DFT results

When Ag5Se (P-62m) is calculated with DFT (r2SCAN), the density of states within about 0.2 eV of the Fermi level is 0.190 states/eV per atom, the Drude plasma energy (mean over directions) is 3.873 eV, the Drude plasma energy (in the basal plane) is 3.366 eV, the Drude plasma energy (along c) is 4.727 eV, the resistivity times mean free path, ρλ (mean over directions) is 25.89 10⁻¹⁶ Ω m² and the resistivity times mean free path, ρλ (in the basal plane) is 34.58 10⁻¹⁶ Ω m².